Computed values

formula & system & method & remark & result \\
\hline
bare Ru(0001) & reaction Ru(C6H6)(chd) → C12H13Ru* + H* (by C-H scission; Ru(C6H6)(chd) = (benzene)(1,3-cyclohexadiene)ruthenium) at a full inhibitor layer of bis(dimethylamino)dimethylsilane (bound by SiMe2(NMe2)2 → SiC6H17N2* + ½ H2; 1.9 per nm²), less one molecule per cell,, 1.57 nm² cell, gas at 10 Pa & transition-state theory on rev-vdW-DF2//r2SCAN+rVV10 & not checked against measurements; a higher saddle may lie on the way; with estimated vibrations & Arrhenius activation energy of the reaction from the adsorbed state (250 °C) 0.19 eV; log10 of the rate constant of the reaction from the adsorbed state in s⁻¹ (250 °C) 11.3; log10 of the reverse rate constant in s⁻¹ (250 °C) 7.4; log10 of the reaction probability per collision (250 °C) 0.0 \\
(101) surface of α-cristobalite SiO2 with an areal chlorine density of 4.9 nm⁻² & reaction Cl* + aniline → NHPh* + HCl, surface cell area 1.63 nm², p = 10 Pa & transition-state theory on rev-vdW-DF2//r2SCAN+rVV10 & this method missed its lab check on sticking probabilities & Arrhenius activation energy of the reaction from the adsorbed state (250 °C) 1.09 eV; log10 of the rate constant of the reaction from the adsorbed state in s⁻¹ (250 °C) 0.4; log10 of the reverse rate constant in s⁻¹ (250 °C) 1.9; log10 of the reaction probability per collision (250 °C) -13.3 \\
Cu2O(100) surface bearing 5.6 bridging OH groups per nm², representing the native oxide of copper & reaction MoCp2H2 → MoH(C5H5)2* + H* (MoCp2H2 = bis(cyclopentadienyl)dihydridomolybdenum), surface cell area 1.43 nm², p = 10 Pa & transition-state theory on rev-vdW-DF2//r2SCAN+rVV10 & this method missed its lab check on sticking probabilities; a lower path may exist & Arrhenius activation energy of the reaction from the adsorbed state (250 °C) 1.65 eV; log10 of the rate constant of the reaction from the adsorbed state in s⁻¹ (250 °C) -3.5; log10 of the reverse rate constant in s⁻¹ (250 °C) -1.3; log10 of the forward rate per site in s⁻¹, ignoring the reverse reaction (250 °C) -9.2 \\
bare TiN(100) & reaction MoCl5 → MoCl4* + Cl* at a full inhibitor layer of hexafluoroacetylacetone (enol) (bound by Hhfac → C5HO2F6* + ½ H2; 2.8 per nm²), 1.78 nm² cell, gas at 10 Pa & transition-state theory on r2SCAN+rVV10 & not checked against measurements; an unconfirmed saddle; the adsorbed precursor is ionized, so this holds only at about one per cell; with estimated vibrations & Arrhenius activation energy of the reaction from the adsorbed state (400 °C) 0.80 eV; log10 of the prefactor of the reaction from the adsorbed state in s⁻¹ (400 °C) 10.8; log10 of the rate constant of the reaction from the adsorbed state in s⁻¹ (400 °C) 4.8; log10 of the forward rate per site in s⁻¹, ignoring the reverse reaction (400 °C) -2.9 \\
bare tungsten(110) & reaction HfCp2Cl2 → HfC10H8Cl* + H* + H* + Cl* (in which further bonds part too; HfCp2Cl2 = dichlorobis(cyclopentadienyl)hafnium), surface cell area 1.13 nm², p = 10 Pa & transition-state theory on optB88-vdW//r2SCAN+rVV10 & r2SCAN+rVV10 missed its lab check on sticking probabilities; other bonds change too; the adsorbed molecule has a nearly broken bond; the saddle covers only part of the step; the saddle may be that of another motion; with estimated vibrations & Arrhenius activation energy of the reaction from the adsorbed state (250 °C) 0.10 eV; log10 of the rate constant of the reaction from the adsorbed state in s⁻¹ (250 °C) 12.2 \\
Si(100)-(2×1):H with one H per dimer atom & reaction [C4H9O3P]H* + MoO2Cl2 → [C4H9O3P]MoO2Cl* + HCl at a full inhibitor layer of butylphosphonic acid (bound by BuPO3H2 + H* → PC4H10O3* + H2; 5.1 per nm²), surface cell area 1.18 nm², p = 10 Pa & transition-state theory on rev-vdW-DF2//r2SCAN+rVV10 & not checked against measurements; from a constrained structure, not a true saddle; the products lie above the transition state; with estimated vibrations & Arrhenius activation energy of the reaction from the adsorbed state (400 °C) 1.53 eV; log10 of the rate constant of the reaction from the adsorbed state in s⁻¹ (400 °C) 0.8; log10 of the reaction probability per collision (400 °C) -14.8 \\
bare molybdenum(110) & reaction MoCl5 → MoCl4* + Cl* at a full inhibitor layer of 3-hexyne (bound by hexyne → C6H9* + ½ H2; 3.3 per nm²), less one molecule per cell,, surface cell area 1.54 nm², p = 10 Pa & transition-state theory on r2SCAN+rVV10 & not checked against measurements; an unconfirmed saddle; with estimated vibrations & Arrhenius activation energy of the reaction from the adsorbed state (400 °C) 0.49 eV; log10 of the prefactor of the reaction from the adsorbed state in s⁻¹ (400 °C) 13.2; log10 of the rate constant of the reaction from the adsorbed state in s⁻¹ (400 °C) 9.6; log10 of the forward rate per site in s⁻¹, ignoring the reverse reaction (400 °C) 4.1 \\
bare copper(111) & reaction SiMe2(tBu)(NMe2) → C8H20NSi* + H* (by C-H scission; SiMe2(tBu)(NMe2) = (tert-butyl)(dimethylamino)dimethylsilane), surface cell area 0.88 nm², p = 10 Pa & transition-state theory on rev-vdW-DF2//r2SCAN+rVV10 & this method missed its lab check on sticking probabilities & Arrhenius activation energy of the reaction from the adsorbed state (250 °C) 0.82 eV; log10 of the rate constant of the reaction from the adsorbed state in s⁻¹ (250 °C) 3.8; log10 of the reverse rate constant in s⁻¹ (250 °C) 11.9; log10 of the reaction probability per collision (250 °C) -7.5 \\
a-Si3N4 with an areal density of 4.3 per nm² for NH2 and 4.3 per nm² for NH & reaction [CH2O3S]H* + RuO4 → [CH2O3S]ORuO2(OH)* at a full inhibitor layer of methanesulfonic acid (bound by MeSO3H + NH2* → CH3SO3* + NH3; 3.4 per nm²), less one molecule per cell,, surface cell area 1.16 nm², p = 10 Pa & transition-state theory on HSE06-D3(BJ)//r2SCAN+rVV10 & not checked against measurements; an unconfirmed saddle; its edge-sharing tetrahedra may be unusually reactive; one patch of a glass that a learned potential made; the slab has a lower form; with estimated vibrations & Arrhenius activation energy of the reaction from the adsorbed state (250 °C) 1.13 eV; log10 of the rate constant of the reaction from the adsorbed state in s⁻¹ (250 °C) 0.7; log10 of the reverse rate constant in s⁻¹ (250 °C) -9.4; log10 of the reaction probability per collision (250 °C) -9.4 \\
amorphous Al2O3 surface with an OH density of 7.2 nm⁻² & reaction O-H* + MoOF4 → O-MoOF3* + HF at a full inhibitor layer of (dimethylamino)trimethylsilane (bound by SiMe3(NMe2) + H* → SiC3H9* + C2H7N; 2.7 per nm²), less one molecule per cell,, surface cell area 1.11 nm², p = 10 Pa & transition-state theory on HSE06-D3(BJ)//r2SCAN+rVV10 & not checked against measurements; one patch of a glass that a learned potential made; the slab has a lower form; with estimated vibrations & Arrhenius activation energy of the reaction from the adsorbed state (400 °C) 0.76 eV; log10 of the rate constant of the reaction from the adsorbed state in s⁻¹ (400 °C) 7.5; log10 of the reverse rate constant in s⁻¹ (400 °C) 2.3; Arrhenius activation energy of desorption of the gaseous product (400 °C) 0.80 eV; log10 of the rate constant of desorption of the gaseous product in s⁻¹ (400 °C) 8.1; log10 of the reaction probability per collision (400 °C) -0.1 \\
clean TiSi2(001) with the C54 structure & reaction MoO2Cl2 → MoOCl2* + O* at a full inhibitor layer of 3-hexyne (bound by hexyne → C6H9* + H*; 2.6 per nm²), surface cell area 1.57 nm², p = 10 Pa & transition-state theory on r2SCAN+rVV10 & not checked against measurements; from a constrained structure, not a true saddle; its electronic state is in doubt; the slab has a lower form; with estimated vibrations & Arrhenius activation energy of the reaction from the adsorbed state (400 °C) 0.94 eV; log10 of the prefactor of the reaction from the adsorbed state in s⁻¹ (400 °C) 13.2; log10 of the rate constant of the reaction from the adsorbed state in s⁻¹ (400 °C) 6.2; log10 of the reverse rate constant in s⁻¹ (400 °C) 11.0; log10 of the forward rate per site in s⁻¹, ignoring the reverse reaction (400 °C) 4.2 \\
amorphous HfO2 surface with an OH density of 6.7 nm⁻² & reaction O-H* + Hf(OtBu)4 → O-Hf(OtBu)3* + tBuOH (Hf(OtBu)4 = tetrakis(tert-butoxo)hafnium) at a full inhibitor layer of trimethoxy(propyl)silane (bound by Si(nPr)(OMe)3 + H* → SiC5H13O2* + CH4O; 2.5 per nm²), less one molecule per cell,, surface cell area 1.19 nm², p = 10 Pa & transition-state theory on r2SCAN+rVV10 & not checked against measurements; crowded by its periodic images; from a constrained structure, not a true saddle; one patch of a glass that a learned potential made; the top may be a constrained point on the way into the layer; with estimated vibrations & Arrhenius activation energy of the reaction from the adsorbed state (250 °C) 1.09 eV; log10 of the prefactor of the reaction from the adsorbed state in s⁻¹ (250 °C) 8.8; log10 of the rate constant of the reaction from the adsorbed state in s⁻¹ (250 °C) -1.7 \\